Calculations on Pt on Si's site next to S on Si's site in diamond cubic Si [Fd-3m] (net spin 1 μB at charge -1 and 0 μB at charge -2, in a metastable form at charge -1) with DD-r2SCAN (remark: it has rearranged away from the named sites; one charge is never the lowest (negative U)) yield a (-/2-) double acceptor level above the valence band of 0.36 eV and a (-/2-) double acceptor level below the conduction band of 0.79 eV.
With r2SCAN+rVV10, we obtain for a W atom (in F4W; bonded to 4 F, and to 2 O of the surface) of the adsorbed product of the step WF5* → WF4* + F* (earlier: WF6 dissociates at its bond to F) on bare monoclinic HfO2(-111) (coverage 0.76 per nm²) (remark: the product may have lower forms) a minimum W–F bond length of 1.84 Å, a W-F bond length (max) of 2.25 Å, a d_min(W_ads–O_surf) of 1.68 Å, a maximum W–O bond distance to the substrate of 1.85 Å and a height above the topmost non-hydrogen atom of the adsorbate-free surface of 1.8 Å.
With harmonic transition-state theory on r2SCAN+rVV10//rev-vdW-DF2, we obtain for CH3CH2OH* → CH2CH2OH* + H* on Ir(111) already carrying 2.9 × 10¹⁴ PF3/cm² (A = 1.03 nm²) (remark: the same calculation in rev-vdW-DF2 missed its lab check on clean surfaces' barriers; any barrier to entering the layer is left out) a log10 γ (reaction probability per gas-phase collision with the surface, no blocking by the layer, 300 °C) of -0.7.
Calculations on the third transition state in the aqueous cleavage of the Sn-O bond of Sn(OH)3-OZn(OH)(H2O)2 (a cluster model of an oxide of In, Ga, Zn or Sn, such as IGZO or ITO) by H3PO4 (3 further explicit waters, etchant at 1 mol/L, a path on which the metal first binds the new group; at this point: Sn-O breaks) with B3LYP-D4/C-PCM yield an unsigned wavenumber of the imaginary mode of 150 cm-1.
Calculations on an O atom (neighbours In at 2.08 Å (which has 5 O), In at 2.18 Å (6 O), In at 2.18 Å (6 O), In at 2.25 Å (6 O)) in In-Ga-O in the amorphous phase (In:Ga at. ratio 2:1) (undefected host, quenched structure no. 4, broadening width 1 eV, energies corrected to reproduce the experimental peak in ZnO) with r2SCAN with half a core hole (remark: such values missed their lab check; a learned potential made the glass) yield an O K-edge absorption threshold (taken at a cross-section of 0.25 Mb) of 532.07 eV, an E_centroid (O K-edge XAS, 528–548 eV) of 538.11 eV, a 1st peak energy in O K-XANES (of 2 peaks) of 534.2 eV and an O K-edge XAS peak position (peak 2 of 2) of 537.4 eV.
With DD-PBE0 on r2SCAN geometries, we obtain for an additional lanthanum atom in the amorphous SrTiO3 matrix (Fermi level at the middle of the band gap) (remark: not checked against measurements; a learned potential made the glass) a most stable charge state of 3 e.
Calculations on polar orthorhombic (Pca21) Hf0.75Zr0.25O2 with Ca on 6.25% of the cation sites and compensating vacancies on 3.12% of the O sites (zero external stress, random alloy modelled by one Hf23Zr7Ca2O62 SQS) with r2SCAN meta-GGA (remark: not checked against measurements) yield a K_VRH of 206 GPa and a G_VRH of 100 GPa.
With HSE06 on r2SCAN geometries, we obtain for an O atom (bonded to 4 In; to 3 In without the defect; 3.65 Å from the defect) at an O vacancy with one H 3.2 Å away (charge -1; as H on metal; the missing O was bonded to 4 In; the metals nearest to the vacant site are In at 1.8 Å, In at 1.8 Å, In at 2.4 Å, In at 3.8 Å and In at 3.8 Å) in In-Ga-O in the amorphous phase (In:Ga at. ratio 3:1) (remark: such values missed their lab check; a learned potential made the glass; metals trap two of the electrons, and in HSE06 such forms are almost never as stable as charge +1) a C_Q(¹⁷O) of -3.97 MHz.
With transition-state theory on r2SCAN+rVV10, we obtain for the reaction La-O + H2S → La-SH + H-O of one molecule with one La-O bond in La2Si2O7 (amorphous) (site: one bond selected for low TS energy, length: 2.41 Å, attacked La neighbours: 7 O, leaving O neighbours: 1 Si + 2 La, angles to the bond at O: 97°, 121°) (remark: not checked against measurements; a learned potential made the glass; other bonds change too; the search is unsure in glasses with a metal; the attacked bond doesn't fully break; no tunnelling or back reaction) a log₁₀ of the pseudo-first-order rate constant per bond in s⁻¹, in equilibrium with gas at 1 bar and 400 °C of 7.9 and a log₁₀ of the pseudo-first-order rate constant per bond in s⁻¹, in equilibrium with gas at 1 bar and 900 °C of 6.7.
Calculations on an ordered monolayer of the carboxylic acid C3H6O2 (R-COOH → RCOO* + ½ H2, R = ethyl) on bare (111)-oriented aluminum surface (Γ = 3.63 molecules nm⁻², 1/cell) with BEEF-vdW on rev-vdW-DF2 geometries (remark: not checked against measurements; a thicker slab binds a little more weakly) yield a ΔE_rxn per molecule (vs uncoated surface + gas, negative if favourable) of -1.76 eV.
With HSE06 hybrid DFT, we obtain for an O-vacancy defect near the HfO2(100) (orthorhombic)/Al2O3 (amorphous) interface (site 0.1 Å inside orthorhombic HfO2, counted from interface 2, coordinated to 1 Al and 2 Hf) (remark: one site in one model; shallow levels aren't counted; includes a wider rearrangement of the stack) a q_stable at EF = E_VBM of orthorhombic HfO2 of 2 e and a most stable charge state for EF at the conduction band minimum of orthorhombic HfO2 of -2 e.
Calculations on a Fe-on-Al substitution in Al7BN8 [No. 8] (chemically ordered alloy, 4b site, 4 N neighbors, mean bond length 1.90 Å) with r2SCAN with HSE06 band edges (remark: this method missed its lab check on levels) yield a ZPL (h⁺ capture at q = -1) of 3.26 eV, a Franck-Condon shift dFC for capture of a hole by a center of charge -1 of 0.62 eV, an average vibrational quantum for hole capture by a center of charge -1 of 85 meV, a lower bound on the Huang–Rhys factor S for hole capture in charge state -1 of 7.3, a classical nonradiative hole-trapping barrier (defect charge -1 before capture) of 2.80 eV and a full width at half maximum of the emission band at 300 K for hole capture at charge -1 of 0.56 eV.
Calculations on the etch step (*N)2(*NH)SiF + HCl(g) → (*N)(*NH)SiClF + *NH (HCl breaking the Si-N back bond (to *N)) on β-Si3N4(0001) passivated by 6.0 NH2 and 6.0 NH per nm² (cell area 1.50 nm²) with transition-state theory on RPBE//r2SCAN+rVV10 (remark: r2SCAN+rVV10 missed its lab check on barriers; a higher saddle may lie on the way; the saddle covers only a later part of the step) yield a log10 of the rate per vacant site in s⁻¹ for barrier crossing from the gas phase, 1 Torr and 250 °C of -18.9, a log10 of the rate per vacant site in s⁻¹ for barrier crossing from the gas phase, 1 Torr and 600 °C of -10.3, a log10 k_ads→TS (s⁻¹) at 25 °C, adsorbed state as reactant of -30.8, a log10 k_ads→TS (s⁻¹) at 250 °C, adsorbed state as reactant of -12.0 and a log10 k_ads→TS (s⁻¹) at 600 °C, adsorbed state as reactant of -1.9.
Calculations on an extra Cr atom in amorphous Si3N4 (mean over cells' lowest sites) with r2SCAN+rVV10 on r2SCAN geometries (remark: not checked against measurements; a learned potential made the glass; the guest binds to a flaw of the glass in some cells) yield a (3+/2+) triple donor level above the valence band of 0.39 eV and a (2+/0) transition level above the valence band of 1.39 eV.
Calculations on the etch step (*Ge)SiH2Cl + H(g) → *Ge• + SiH3Cl(g) (H• breaking the last Si-Ge back bond, from the Si side) on (111) surface of germanium with one H atop every top-layer Ge atom (cell area 1.25 nm²) with HSE06-D3(BJ)//r2SCAN+rVV10 with a CCSD(T) cluster correction (remark: this method missed its lab check on barriers; no saddle was found; semilocal DFT tends to lower or remove radicals' barriers) yield a largest cumulative energy rise from any state to a later one on the reaction and desorption pathway of 0.32 eV.
Calculations on the (V_O + S) complex near the SiO2/4H-SiC interface, polar faces (0.9 Å from interface 1 on the amorphous SiO2 side, Si-face (0001) 4H-SiC/SiO2 interface) with TASK (remark: one site in one model; shallow levels aren't counted) yield a charge state stable throughout the bandgap of 4H-SiC of 0.00 e.